Simulation summary

FrNaHgSe2 in Cmme | r²SCAN+rVV10 | 5d orbital population per Hg atom (occupied states) 9.9 | Hg 5d-band center vs. VBM (occupied states) -6.50 eV | 4p orbital population per Se atom (occupied states) 5.1 | Se 4p-band center vs. VBM (occupied states) -1.00 eV
NbNi in R-3m | DFT (r2SCAN) | average Bader volume of Nb 15.1 Å3 | average Bader volume of Ni 13.0 Å3
BaTbPuO6 in P-31c | DFT (r2SCAN) | formation enthalpy -3.03 eV per atom
BaSr2SnSe4 in Imma | r²SCAN+rVV10 | density of states effective mass for electrons 0.65 m₀ | effective density of states for electrons at room temperature 1.3e+19 cm⁻³ | splitting between the lowest and second-lowest conduction bands 0.09 eV | hole mass 1.2 m₀ | effective hole mass for density of states calculations 2.6 m₀ | VB effective density of states at room temperature 1.1e+20 cm⁻³